Simulation summary

[rev-vdW-DF2] benzaldehyde adsorbed on W(110), with half a layer of O in threefold hollows (2×1), adsorbed as the whole molecule, 0.88 per square nanometre: shortest interfacial O-W bond, adsorbate O to substrate W = 2.08 Å